DFT results

HfTiZr2O8 (P1, No. 1) by r2SCAN (remark: doubtful: it includes the strain energy of another functional's geometry) -> HfZrO4–TiZrO4 mixing energy (Pc endmembers as reference) 14.64 meV atom⁻¹